Q: What does VASP (PBE) give for the negatively charged NV center in diamond at a strain of (+1.8%, +1.8%, 0%)?
A: The ZFS parameter D is 2690 MHz, the E is 0.611 MHz, the A_iso(¹³C, C1) is 87.7 MHz and the dipolar hf parameter b (¹³C, C1) is 26.4 MHz.

Q: What does our DFT code (PBE, 216 sites) give for ClV⁺ in 3C-SiC with side Sn+Ge and back Sn at (+2, +2, −2)% strain?
A: The ZFS parameter D is 796.5 MHz, the A_iso(¹³C, C1) is 79.9 MHz and the dipolar hf parameter b (¹³C, C1) is 19.4 MHz.

Task: estimate the DFT code (PBE, 216 sites) result for VV⁰ with Sn at a back site in 3C-SiC strained by (−1%, −1%, +0.5%).
Answer: ZFS parameter D 1048 MHz, A_iso(¹³C, C1) 87.5 MHz and dipolar hf parameter b (¹³C, C1) 18.8 MHz